Calculated properties

The etch step (*N)2SiF2 + HF(g) + HF(g) → (*N)SiF3 + *NH + HF(g) (HF breaking the Si-N back bond, with a second HF as the proton's relay; once the site has reacted with 1 HF) on amorphous Si3N4 with surface concentrations [F] = 4.3 nm⁻² and [NH] = 4.3 nm⁻² (Si site with initial bond lengths Si-F 1.58, 1.58 Å and Si-N 1.72, 1.74 Å, breaking the 1.72 Å bond, 1.16 nm² cell) was studied in r²SCAN+rVV10 (remark: one patch of a glass that a learned potential made; one site of one small amorphous model; the surface is metastable, as it has a lower form), where its calculated Eg of the thin slab before reaction, surface states included equals 4.18 eV.
Within HSE06-D3(BJ)//r²SCAN+rVV10, the etch step (*Ge)2(*SiF)SiF + HF(g) → (*Ge)(*SiF)SiF2 + *GeH (HF breaking the Si-Ge back bond; Ge in place of two of the site's Si neighbours) on Si(100)-(2×1), with one F on each dimer atom (1.18 nm² cell) (remark: its k-points omit Γ, so the gap may be too wide) is found to have a calculated Eg of the thin slab before reaction, surface states included of 1.88 eV, a vacuum-aligned HOMO level of the starting slab of -7.07 eV, a lowest unoccupied level of the slab relative to the vacuum level before reaction of -5.19 eV, a calculated Eg of the thin slab at the TS, surface states included of 1.72 eV and a calculated E_gap (thin slab, incl. surface states, products adsorbed) of 1.98 eV.